r2SCAN gives the Σ49 (853)[-111] symmetric tilt grain boundary in bcc Mo a shortest Mo-Mo distance of 2.45 Å.
r2SCAN predicts that the symmetric tilt grain boundary (221)[1$\bar{1}$0] of C11b-type MoSi$_2$ has a shortest Mo-Mo distance of 2.96 Å, a shortest Mo-Si distance of 2.39 Å and a shortest Si-Si distance of 2.36 Å.